Calculated properties

the reaction Mo(N(CH3)2)4* → Mo(CH3NCH2)(N(CH3)2)3* + H* on Mo(110) precovered with 3.4 N(CH3)2 per nm², 1.75 nm² cell / RPBE//rev-vdW-DF2 (remark: the barrier may be too low, as DFT didn't follow the whole path) / transition-state level on the energy profile, with the gas-phase reactant as zero: 4.35 eV / difference in gas-referenced transition-state energy between the covered and clean surfaces (covered − clean): 4.61 eV
reaction Ru(PhEt)(chd)* → Ru(chd)* + PhEt* on Ru(0001) precovered with 0.6 PhEt per nm², 1.59 nm² cell, PhEt: ethylbenzene, chd: 1,3-cyclohexadiene / r2SCAN+rVV10//rev-vdW-DF2 (remark: the same calculation in rev-vdW-DF2 missed its lab check on clean surfaces' barriers; any barrier to entering the layer is left out; DFT didn't follow the whole path) / transition-state level on the energy profile, with the gas-phase reactant as zero: -1.03 eV